Computed values

Calculations on Pd<sub>2</sub>SnSe<sub>3</sub>(0001) in P-3m1, No. 164 (film 5.0 angstroms in thickness) with HISS yield an electron work function of 4.23 eV. Calculations on cerium gallate in Pnma, no. 62 with r2SCAN yield a largest local spin magnetic moment μ<sub>spin</sub> of 0.944 μB. Calculations on Ta<sub>Nb</sub> (next to 4 Nb and 12 V) in Nb<sub>3</sub>V<sub>8</sub>Mo in P3m1, No. 156 (sublattice concentration 1/9) with PBEsol yield a substitutional energy of -0.22 eV. Calculations on V<sub>Ga</sub><sup>0</sup> in Zr<sub>4</sub>IrGa in I422, No. 97 (24-atom supercell, referenced to the pure elements) with rev-vdW-DF2 (remark: doubtful: it includes the strain energy of another functional's geometry) yield a formation energy of 2.56 eV. Calculations on V<sub>Sr</sub><sup>0</sup> in SrYGa in P4/nmm, No. 129 (24 atoms per supercell) with PBEsol yield an electronic DOS in a window of about ±0.4 eV centered on the Fermi energy of 0.888 states/eV per atom. Calculations on a two-dimensional (2D) nanosheet of AsSeCl in P6<sub>3</sub>mc, No. 186 (3L) with mTASK (remark: doubtful) yield an electron work function of 6.99 eV. Calculations on Re<sub>Mn</sub> in MnFeSn<sub>4</sub> in I422, No. 97 (sublattice concentration 1/4) with PBEsol yield a substitutional energy of 0.52 eV. Calculations on Ni<sub>Al</sub> (site 2 of 3) in SrGa<sub>2</sub>Al<sub>6</sub> in P4/mmm, No. 123 (sublattice concentration 1/24) with PBEsol (remark: doubtful) yield an electronic DOS in a window of about ±0.4 eV centered on the Fermi energy of 0.399 states/eV per atom. Calculations on P<sub>Se</sub> in BaAl<sub>2</sub>Se<sub>2</sub>Te<sub>2</sub> in Cccm, No. 66 (sublattice concentration 1/8) with PBEsol (remark: doubtful: the moment doesn't fit the electron count, so bands are partly filled on this k-mesh) yield a total spin moment m<sub>s</sub> of the cell of 0.854 μB and a largest local spin magnetic moment μ<sub>spin</sub> of 0.190 μB. With rev-vdW-DF2, we obtain for a two-dimensional (2D) nanosheet of VSn<sub>2</sub>Se<sub>6</sub> in P-31m, No. 162 (1 ML) an electron work function of 6.01 eV. Calculations on Nb<sub>3</sub>WMo<sub>6</sub>(1 0 0) in P2<sub>1</sub>/m, No. 11 (film 15.0 angstroms in thickness) with r2SCAN yield a surface formation energy of 3.21 J/m^2. Calculations on Sc<sub>5</sub>Ru in P-1, No. 2 with r2SCAN yield an electronic DOS in a window of about ±0.4 eV centered on the Fermi energy of 1.094 states/eV per atom, a G<sub>VRH</sub> of 36.38 GPa, a VRH-averaged elastic modulus E of 92.32 GPa, a Poisson's ratio from the Hill-averaged bulk and shear moduli of 0.269, an aggregate compressional wave velocity V<sub>P</sub> of 5.318 km s⁻¹ and a S-wave velocity of the polycrystalline material of 2.990 km s⁻¹.